Simulation summary

crystal  symmetry  system  method  remark  result
interstitial hydrogen in amorphous indium gallium zinc oxide (In:Ga:Zn = 3:2:1)  -  hydroxyl form, q = -1, O bound to Ga/In at 1.87/2.14 Å, next-closest O to H 1.77 Å away  r²SCAN  a learned potential made the glass; this method's wavenumbers just missed their lab check  harmonic ν(O-H) 3185 cm⁻¹; O-H bond length 0.991 Å; H Bader charge 0.61 e
(101̄4) MgCl₂  -  reaction Mg* + THF(g) → Mg(THF)* at a top Mg atom (originally bonded to 5 Cl), A = 1.56 nm² per surface cell  HSE06-D3(BJ)//r²SCAN+rVV10  not checked against measurements  reaction energy for uptake of the ligand -1.15 eV
HCl adsorbed on hydroxylated monoclinic HfO2(-111), with 2.3 terminal OH and 2.3 bridging OH per nm²  -  coverage 0.76 per nm², intact  r²SCAN+rVV10  at best metastable, as a reacted form is lower in r2SCAN+rVV10  net QTAIM charge of the adsorbate 0.00 e; vacuum level shift upon adsorption 0.04 eV
W at the coincidence interface of Mo(110) with Ru(0001)  -  most stable site, one solute atom per 1.05 nm², matched at 15:16 surface cells, rotated by 24.7°, Ru strained by 3% and 0.9%  r²SCAN  an idealized interface, with no sites tried inside the Ru  shortest W-Mo distance from the solute 2.73 Å; Bader partial charge of the W impurity atom -0.16 e; site volume of the W solute from Voronoi tessellation 15.6 Å^3
CHCHC(CHC)CHC adsorbed on Co(0001)  -  -  r²SCAN+rVV10//rev-vdW-DF2  the same calculation in rev-vdW-DF2 missed its lab check; its magnetic state may differ from rev-vdW-DF2's  formation energy relative to CH₄(g) and H₂(g) 9.28 eV
gas-phase EI fragmentation YHCl₂ + e⁻ → [YCl₂]⁺ + H + 2e⁻  -  -  PBE0-D3(BJ)//ωB97X-D3(BJ)  not checked against measurements  thermodynamic threshold (T = 0 K) 9.44 eV
polar Pca2₁ phase of ZrO₂ with 12.5 cat.% Tm and compensating vacancies on 3.12% of O sites  -  stress-free, one Zr₂₈Tm₄O₆₂ SQS, monodomain, 1 = long axis, 3 = polarization direction with fluorite as the nonpolar reference  r²SCAN+rVV10  functionals disagree widely  frozen-ion piezoelectric constant e33 0.51 C/m2; ionic contribution to the piezoelectric coefficient e33 -1.00 C/m2
Mg substituting for Ta in amorphous Cu₅₀Ta₅₀  -  mean across local environments, one per site  RPBE on r²SCAN geometries  the same calculation in r2SCAN missed its lab check; a learned potential made the glass; only 1 site gave a value; sites were chosen for an easy hop of the host's atom  ΔQ relative to Ta self-diffusion (ΔE_m − E_b, vacancy mechanism, E_b > 0 for attraction) -1.23 eV
Ru thermal ALD on the Ru(101̄5) surface with Ru(acac)3 as the precursor and H₂O as the co-reactant  -  doses: 10 Pa for 2 s then 100 Pa for 10 s, with 5 s purges, acac: acetylacetonate  a mean-field microkinetic model on r²SCAN+rVV10//rev-vdW-DF2 (worse than guessing on published processes)  this model missed its lab check; every site acts as a step edge in the model; the precursor already loosens a ligand as it lands; the model has no sink for the precursor's carbon, so any that stays limits growth; no sign that the precursor is stable  upper temperature limit of the ALD window (scanned from 50 to 400 °C) 400 °C
gas-phase reaction BMe2Br → BMe2 + Br  -  -  PBE0-D3(BJ)  not checked against measurements  bond dissociation energy at 298 K (as an enthalpy) 436.6 kJ/mol; ΔS_rxn at 298 K and 1 bar 134 J/(mol K)
the gas-phase reaction BeEt2 → BeHEt + C2H4  -  -  PBE0-D3(BJ)  not checked against measurements; the saddle lies below the separated products  one-step enthalpic barrier at 298 K 123.9 kJ/mol; entropy of activation at 298 K and 1 bar (one step) -18 J/(mol K)
amorphous mixed oxide of indium, gallium and zinc in the atomic proportions 2:1:3  -  O atom (bonded to 3 In; to 3 In and 1 Zn without the defect; 1.52 Å from the defect) at an O vacancy holding two H (charge +2; as one H on metal and a hydroxyl; the missing O was bonded to 1 In and 2 Zn; nearest metals Zn at 1.9 Å, In at 2.2 Å, Zn at 2.4 Å, In at 3.1 Å and Zn at 3.6 Å)  r²SCAN  not checked against measurements; a learned potential made the glass; without the cell's charged background, about 0.2 eV higher per unit of positive charge; with the core hole its sign may differ  initial-state chemical shift of the O 1s binding energy from its mean in the defect-free film 0.26 eV; initial-state contribution to the O 1s binding energy shift, referenced to the same atom with no defect present 0.72 eV
formation of the Si(NH₂)₂⁺/F⁻ ion pair in electron collisions with free SiF(NH₂)₂ molecules  -  -  r²SCAN-D4//ωB97X-D3(BJ)  not checked against measurements  thermodynamic threshold (T = 0 K) 9.47 eV
gas-phase dissociative ionization e⁻ + Ru(chd)(CO)2 → Ru(chd)(CO)⁺ + CO + 2 e⁻  -  chd: 1,3-cyclohexadiene  r²SCAN-D4//ωB97X-D3(BJ)  not checked against measurements  thermodynamic threshold (T = 0 K) 8.92 eV
Rh_Pd point defect in a free-standing Cairo-pentagonal PdSe₂ monolayer  -  -  r²SCAN+rVV10  a lower bound, as the guest's own compounds aren't counted; not checked against measurements  defect formation energy in the neutral charge state, Se-rich limit, bulk fcc Rh as the Rh reservoir 0.25 eV; defect formation energy in the neutral charge state, Pd-rich limit, bulk fcc Rh as the Rh reservoir 0.75 eV
GaN:Ge (P6_3mc, N_Ge = 6.1×10²⁰ cm⁻³, substitutional on 1.39% of the N sublattice)  -  regularly spaced neutral dopants, constrained to the pristine r2SCAN cell, no SO coupling  TASK on r²SCAN geometries  not checked against measurements  calculated mean energy of the in-gap dopant band (majority spin, VBM = 0) 0.79 eV; calculated E_min − E_VBM for the majority-spin impurity band in the gap 0.71 eV; calculated energy above E_v of the top of the majority-spin impurity band in the band gap 0.87 eV; fractional occupancy f of the majority-spin impurity band within the gap 100 %; Ge site-projected character of the majority-spin impurity band (IB) within the bandgap 29 %; total projected weight on Ge's neighbors of the in-gap impurity states in the majority spin channel 22 %
one Pt atom on free-standing monolayer 1T-HfSe2 with one Se vacancy in the upper face  -  -  rev-vdW-DF2 on r²SCAN+rVV10 geometries  not checked against measurements; leaving the opening costs more  penetration barrier from above, relative to the landing site 2.04 eV; through-layer migration barrier for an atom landing on the lower face, relative to its landing site 0.48 eV
the gas-phase ion-pair formation e⁻ + GeHMeCl → GeHMe⁺ + Cl⁻ + e⁻  -  -  r²SCAN-D4//ωB97X-D3(BJ)  not checked against measurements  thermodynamic threshold (T = 0 K) 8.03 eV
H interstitial in low-density amorphous InGaZnO₄ (5.53 g/cm³)  -  averaged over 4 sites, each with 2 Zn neighbours  HSE06  a learned potential made the glass; not checked against measurements; in r2SCAN it would probably ionise first at some sites  E_a,min of a single metal-to-metal H hop, q = -1 0.83 eV
MgAl₂O₄ spinel  Fd3̄m  Re_Mg  DD-RSH-CAM  this charge state isn't settled  nearest-neighbour Re–O distance, charge state +2 1.88 Å; distance of the Re atom from the lattice site, charge +2 0.03 Å; nearest-neighbour Re–O distance, charge state +1 1.99 Å; distance of the Re atom from the lattice site, charge +1 0.04 Å; nearest-neighbour Re–O distance, charge state 0 2.09 Å; distance of the Re atom from the lattice site, charge 0 0.01 Å
clean Ir(111)  -  HfCl4 adsorbed, slab cell with a surface area of 1.02 nm²  transition-state theory on rev-vdW-DF2//r²SCAN+rVV10  this method missed its lab check on desorption  Arrhenius parameter E_a of molecular desorption at 250 °C 1.63 eV; 150 °C rate constant for desorption as the intact molecule, as log10(k/s⁻¹) -1.9; 250 °C rate constant for desorption as the intact molecule, as log10(k/s⁻¹) 1.8; 350 °C rate constant for desorption as the intact molecule, as log10(k/s⁻¹) 4.3; 450 °C rate constant for desorption as the intact molecule, as log10(k/s⁻¹) 6.1
interstitial chlorine in amorphous indium gallium zinc oxide (In:Ga:Zn = 10:1:1)  -  E_F = E_CBM, with respect to ½Cl₂, site geometry at charge -1: chloride ion, d(Cl–Zn) = 2.37 Å, d(Cl–In) = 2.72 Å  r²SCAN  a learned potential made the glass; not checked against measurements; one site in one model  E_form, charge state -1 -1.53 eV
gas-phase formation of Hf(NH₂NH)I₃ and HI from HfI₄ and N₂H₄ by protonolysis  -  -  PW6B95-D3(BJ)//ωB97X-D3(BJ)  the same calculation in ωB97M-V missed its lab check on activation energies; the saddle lies below the separated products  enthalpy barrier at 298 K with respect to the free reactants on the singlet potential energy surface -4.0 kJ/mol
a-Al₂O₃ (7.2 OH/nm²)  -  reaction O-H* + Ru(C6H6)(chd) → O-Ru(C6H6)(chd·H)* (Ru(C6H6)(chd) = (benzene)(1,3-cyclohexadiene)ruthenium), slab cell with a surface area of 1.11 nm²  r²SCAN+rVV10  this method missed its lab check on barriers; a lower path may exist; one patch of a glass that a learned potential made; other bonds change too; the slab has a lower form  E_TS − E(separated reactants) -0.15 eV
cyclo[C(CH)CCHCHCH] on the Si termination of PtSi(011) (axis setting b < a < c)  -  -  RPBE//rev-vdW-DF2  the same calculation in rev-vdW-DF2 missed its lab check  formation energy relative to CH₄(g) and H₂(g) 7.87 eV
gas-phase dissociation Mo(dmae)2 → Mo(dmae) + dmae  -  dmae: 2-dimethylaminoethoxo  B2GP-PLYP-D3(BJ)//ωB97X-D3(BJ)  not checked against measurements; a ground state's spin is unsure  bond dissociation energy at 0 K 5.40 eV
gaseous ZnEt2(C2H4)  -  -  PBE0-D3(BJ)  -  total dipole moment 0.58 D; orbital energy of the HOMO -6.39 eV; calculated HOMO–LUMO gap 5.74 eV; zero point energy 475.1 kJ/mol; standard molar entropy S°_m(298 K) 466 J/(mol K); harmonic IR peak position of the most intense band 3023 cm⁻¹
clean TiN (100) facet  -  MoCl5 adsorbed on a full inhibitor layer of pyridine (bound by pyridine → C5H4N* + ½ H2; 4.5 per nm²), 1.78 nm² supercell, gas pressure 10 Pa  transition-state theory on rev-vdW-DF2//r²SCAN+rVV10  not checked against measurements; each molecule is taken to wait as the bound ion; its electronic state is in doubt; the adsorbed precursor is ionized, so this holds only at about one per cell; with estimated vibrations  log₁₀ of the equilibrium fractional surface coverage of the undissociated molecule at 400 °C, reactions excluded -0.1
one Li atom on free-standing monolayer 1H-MoS2 with two neighbouring S vacancies in the upper face  -  -  RPBE on r²SCAN+rVV10 geometries  not checked against measurements  penetration barrier from above, relative to the landing site 4.49 eV; through-layer migration barrier for an atom landing on the lower face, relative to its landing site 4.44 eV
bare Mo(110)  -  ordered monolayer of the sulfonic acid C18H38O3S (R-SO3H → RSO3* + ½ H2, R = octadecyl)  optB88-vdW on rev-vdW-DF2 geometries  this kind of calculation missed its lab check  coverage Γ of lowest E per molecule (tested at 3.58, 4.09 and 4.77) 4.77 molecules/nm²
amorphous In-Ga-O with In:Ga = 1:2  -  O atom (bonded to 1 In and 2 Ga at 1.85 to 2.07 Å) (the lower in coupling of 2 such), defect-free, melt-quenched sample 1  LAK on r²SCAN geometries  such values missed their lab check; a learned potential made the glass  ¹⁷O NMR quadrupolar coupling parameter C_Q 4.26 MHz
two-atom system of uncharged Ag and La in free space  -  spin treatment: unrestricted, state: lowest found  scalar-relativistic r²SCAN  -  twice the total spin projection (2S_z) at 1.5 Å 2; twice the total spin projection (2S_z) at 1.6 Å 2; twice the total spin projection (2S_z) at 1.8 Å 2; twice the total spin projection (2S_z) at 2 Å 2; twice the total spin projection (2S_z) at 2.2 Å 2; twice the total spin projection (2S_z) at 2.4 Å 2